non-crystalline InGaZnO4, O vacancy (charge +1; the missing O was bonded to 1 Ga and 2 Zn; nearest metals Zn at 1.8 Å, Ga at 1.8 Å, Zn at 2.3 Å, Zn at 2.6 Å and Zn at 3.2 Å)
functional: hybrid DFT (HSE06)
remark: not checked against measurements; a learned potential made the glass; it may ionize in a larger cell
energy relative to the average of the two neighboring charge states (positive if this form is never stable): 1.08 eV

amorphous In-Zn mixed oxide with a molar In-to-Zn ratio of 1:2, interstitial H (charge 0; as H on metal; nearest metals Zn at 1.7 Å, In at 2.1 Å, In at 2.5 Å, Zn at 2.9 Å and Zn at 3.0 Å)
functional: hybrid DFT (HSE06)
remark: not checked against measurements; a learned potential made the glass; the structure isn't a minimum in HSE06
energy relative to the average of the two neighboring charge states, positive if this configuration is never stable, with only the hydride counted at -1: 2.25 eV

amorphous Ga-Zn oxide (Ga:Zn = 1:2), O vacancy (charge +1; the missing O was bonded to 1 Ga and 3 Zn; nearest metals Ga at 1.7 Å, Zn at 1.8 Å, Zn at 2.6 Å, Zn at 2.6 Å and Zn at 3.5 Å)
functional: hybrid DFT (HSE06)
remark: not checked against measurements; a learned potential made the glass
energy relative to the average of the two neighboring charge states (positive if this form is never stable): 0.81 eV

amorphous Ga-Zn mixed oxide with a molar Ga-to-Zn ratio of 1:1, O vacancy holding one H (charge 0; as H on metal; the missing O was bonded to 2 Ga and 1 Zn; nearest metals Ga at 1.7 Å, Ga at 1.9 Å, Zn at 2.3 Å, Zn at 3.0 Å and Zn at 3.3 Å)
functional: hybrid DFT (HSE06)
remark: not checked against measurements; a learned potential made the glass; it may ionize in a larger cell
energy relative to the average of the two neighboring charge states (positive if this form is never stable): 0.73 eV

a-InGaZnO (In:Ga:Zn = 2:1:1), interstitial H (charge 0; as H on metal; nearest metals Zn at 1.7 Å, In at 2.1 Å, Zn at 2.6 Å, In at 2.8 Å and In at 3.0 Å)
functional: hybrid DFT (HSE06)
remark: not checked against measurements; a learned potential made the glass; the structure isn't a minimum in HSE06
energy relative to the average of the two neighboring charge states, positive if this configuration is never stable, with only the hydride counted at -1: 2.27 eV

amorphous Ga-Zn oxide (Ga:Zn = 1:5), interstitial H (charge 0; as H on metal; nearest metals Zn at 1.7 Å, Zn at 1.8 Å, Zn at 3.1 Å, Zn at 3.3 Å and Ga at 3.3 Å)
functional: hybrid DFT (HSE06)
remark: not checked against measurements; a learned potential made the glass; the structure isn't a minimum in HSE06
energy relative to the average of the two neighboring charge states, positive if this configuration is never stable, with only the hydride counted at -1: 2.33 eV